Computed values

| formula | symmetry | case | functional | remark | result |
|---|---|---|---|---|---|
| FeNi5Al2 | Pbam | - | DFT (r2SCAN) | - | equilibrium crystal shape (ECS) elongation 1; flatness of the Wulff polyhedron 1; Wulff area fraction of the main facet family 37 %; weighted surface energy of the Wulff shape 2.19 J/m^2; 5 nm particle formation energy -0.196 eV per atom; Wulff shape sphericity Ψ 0.92 |
| ZrCoGa | P-62m | (11-21) surface | DFT (r2SCAN) | on the ZrCo side of (11−21), N next to Co and Zr, H to Co | r²SCAN barrier height ΔE‡ for dissociating adsorbed NH3 0.57 eV; TS energy for NH3 bond scission calculated with the r2SCAN meta-GGA -0.564 eV |